DFT results

HSE06 on r2SCAN+rVV10 geometries predicts that polar orthorhombic (Pca2_1) ZrO2, Ga on 3.12% of cation sites, Sc on 3.12% of cation sites, compensating O vacancies on 1.56% of O sites (stress-free, one quasi-random Zr30GaScO63 cell, uniform polarization reversal through the tetragonal structure) has a calculated VBM–CBM gap (at the transition state) of 5.12 eV.

HSE06 on r2SCAN+rVV10 geometries predicts that Ta/N co-substituted polar orthorhombic HfO2, Ta at 12.5% of the cation sublattice and N at 6.25% of the anion sublattice (stress-free, one quasi-random Hf28Ta4O60N4 cell, uniform polarization reversal through the tetragonal structure) (remark: the tetragonal structure is distorted) has a calculated VBM–CBM gap (at the transition state) of 4.51 eV.